{"formula": "SnRuU", "sg": "P31m, No. 157", "case": "neutral Sn-site vacancy (V_Sn), relative to the pure elements, supercell of 27 atoms", "xc": "PET-OMat-S (machine-learned potential)", "formation energy [eV]": 1.2}
{"formula": "Co3Si", "sg": "Pm-3m", "case": "neutral Si vacancy, 32-atom cell, Co-rich", "xc": "PET-OMat-S (machine-learned potential)", "formation energy [eV]": 2.5}
{"formula": "MgCd4O5", "case": "(001) film, about 9 Å thick, with Zn for the outermost Cd", "xc": "r2SCAN meta-GGA", "CBM depth below vacuum [eV]": 4.7}
{"formula": "Ni6CoTi", "sg": "P4/mmm, No. 123", "case": "substitutional Mn impurity at the Ni site (Mn_Ni) (site 2 of 2), 1 out of 24", "xc": "r2SCAN meta-GGA", "a-axis length [Å]": 5.021, "c-axis lattice parameter [Å]": 3.541, "doped-site bond distance d_avg, averaged over the 12 nearest neighbours [Å]": 2.535, "change in cell volume per atom [%]": 0.909}
{"formula": "SrNaAs(110) surface", "sg": "F-43m, No. 216", "case": "film thickness 10.1 Å", "xc": "r2SCAN meta-GGA", "CBM depth below vacuum [eV]": 2.4}
{"formula": "AlIn5P5Sb", "sg": "P3m1, No. 156", "case": "neutral In-on-P antisite (In_P) (site 2 of 5), calculated in a cell of 48 atoms", "xc": "r2SCAN meta-GGA", "remark": "doubtful", "total spin moment per cell [Bohr magnetons]": 0.222, "maximum site-projected spin moment [Bohr magnetons]": 0.043}
{"formula": "Sn7Co3", "sg": "Im-3m, No. 229", "case": "neutral Co-site vacancy (V_Co), 40-atom supercell, Co-rich conditions", "xc": "GGA-PBEsol", "formation energy [eV]": 1.3}
{"formula": "SnGa2In2O8", "sg": "C2/m, No. 12", "case": "neutral O-site vacancy (V_O) (next to 3 Ga and 1 In), relative to the pure elements, supercell of 39 atoms", "xc": "DFT-LDA", "remark": "doubtful: it includes the strain energy of another functional's geometry", "formation energy [eV]": 4.4}
{"formula": "Zr5Te6", "sg": "P-3m1", "xc": "optB86b-vdW", "density of states within about 0.4 eV of the Fermi energy [states/eV per atom]": 0.619}
{"formula": "Sn7Au2Ni4", "sg": "C2/m, No. 12", "xc": "MACE-MPA-0 (machine-learned potential)", "remark": "without LO-TO splitting", "highest-frequency Γ mode without LO–TO splitting [cm-1]": 203}
{"formula": "BiNiO4(110) surface", "sg": "I4_1md, No. 109", "case": "film thickness 7.1 Å", "xc": "HISS", "total magnetic moment per atom [μB/atom]": 0.2}
{"formula": "Ca2Pd4InSn", "sg": "P-3m1", "xc": "SevenNet-l3i5 (machine-learned potential)", "elastic stiffness c44 [GPa]": 23.68, "Poisson's ratio from the Hill-averaged bulk and shear moduli": 0.334, "longitudinal wave velocity of the polycrystalline aggregate [km/s]": 3.726, "shear sound speed (polycrystalline) [km/s]": 1.859, "Debye characteristic temperature from elastic data [K]": 224.5}
{"formula": "TlPbCsBr6(11-20) surface", "sg": "P312, No. 149", "case": "film thickness 7.5 Å", "xc": "PBEsol+D3(BJ)", "valence band maximum below the vacuum level [eV]": 6.6}
{"formula": "MnCaSb2(100) surface", "sg": "P4/nmm, No. 129", "case": "film thickness 6.4 Å", "xc": "GGA-PBEsol", "remark": "not the ground state", "⟨d_NN⟩ [Å]": 2.811, "separation of the film's two opposite outermost atomic planes [Å]": 4.559, "shortest interatomic distance [Å]": 2.519}
{"formula": "FeIr3", "sg": "P4/mmm", "case": "Bi substituting for Ir (site 2 of 2), 1 in 24", "xc": "DFT-LDA", "remark": "doubtful: it includes the strain energy of another functional's geometry", "substitution energy [eV]": 2.4}
{"formula": "K3Na3AsP2H3", "sg": "R3", "xc": "PET-MAD-S 1.6 (machine-learned potential)", "volume [Å^3/atom]": 23}
{"formula": "FeB-type HfSi", "sg": "Pnma", "case": "(001) surface, 7.8 Å film", "xc": "r2SCAN meta-GGA", "⟨d_NN⟩ [Å]": 2.540, "separation of the film's two opposite outermost atomic planes [Å]": 6.780, "shortest interatomic distance [Å]": 2.404}
{"formula": "Y8CN3", "sg": "R-3m", "case": "La substituting for Y (next to 3 N), 1 in 32", "xc": "HSE06 hybrid DFT", "density of states within about 0.4 eV of the Fermi energy [states/eV per atom]": 0.516}
{"formula": "RuVBaO6(11-20) surface", "sg": "P312, No. 149", "case": "film thickness 7.7 Å", "xc": "HSE06 hybrid DFT", "remark": "not the ground state", "valence band maximum below the vacuum level [eV]": 6.3}
{"formula": "Fe3N2(100) surface", "sg": "Pnma, No. 62", "case": "film thickness 5.7 Å", "xc": "HISS", "remark": "doubtful", "workfunction [eV]": 3.6}
{"formula": "PtPdSi", "sg": "Cm", "xc": "r2SCAN meta-GGA", "density of states within about 0.4 eV of the Fermi energy [states/eV per atom]": 0.189}
{"formula": "GdBiO4", "sg": "P21/c", "case": "(001) surface, 3.9 Å film", "xc": "r2SCAN meta-GGA", "CBM depth below vacuum [eV]": 5.8}
{"formula": "LaAl2Si2", "sg": "P-3m1", "case": "neutral Al interstitial, 45-atom cell", "xc": "DFT-LDA", "density of states within about 0.4 eV of the Fermi energy [states/eV per atom]": 0.322}
{"formula": "astatine", "case": "substitutional Te dopant (Te_At) in a sheet, 1 out of 32", "xc": "r2SCAN meta-GGA", "valence band maximum below the vacuum level [eV]": 6.0}
{"formula": "Cr3Ge", "sg": "Pm-3n, No. 223", "case": "substitutional Mn impurity at the Ge site (Mn_Ge), 1 out of 8", "xc": "GGA-PBEsol", "remark": "doubtful", "total spin moment per cell [Bohr magnetons]": 2.001}
{"formula": "InTeS2(11-20) surface", "sg": "R-3m, No. 166", "case": "film thickness 7.5 Å", "xc": "DFT-LDA", "workfunction [eV]": 4.6}
{"formula": "KBC4N4", "sg": "I4_1/a, No. 88", "case": "neutral interstitial C (C_i), calculated in a cell of 40 atoms", "xc": "HSE06 hybrid DFT", "computed width of the largest electronic gap close to E_F [eV]": 3.559, "computed HOMO-LUMO gap [eV]": 3.559}
{"formula": "CrW4V5", "sg": "P4/mmm, No. 123", "xc": "GGA-PBEsol", "K_0 [GPa]": 258}
{"formula": "NiMgP(100) surface", "sg": "P4/nmm, No. 129", "case": "film thickness 7.5 Å", "xc": "SCAN+rVV10", "workfunction [eV]": 4.3}
{"formula": "Al6P2As3Sb", "sg": "Pm, No. 6", "case": "neutral Al-on-Sb antisite (Al_Sb), calculated in a cell of 72 atoms", "xc": "HSE06 hybrid DFT", "computed width of the largest electronic gap close to E_F [eV]": 0.709, "computed HOMO-LUMO gap [eV]": 0.709}
{"formula": "Ti2NbRh3", "sg": "P4/mmm", "case": "neutral Nb vacancy, 24-atom cell", "xc": "HSE06 hybrid DFT", "density of states within about 0.4 eV of the Fermi energy [states/eV per atom]": 0.536}
{"formula": "Ni5GeAs2", "sg": "Immm", "case": "(001) surface, 16.8 Å film", "xc": "HISS", "density of states within about 0.2 eV of the Fermi energy [states/eV per atom]": 0.311}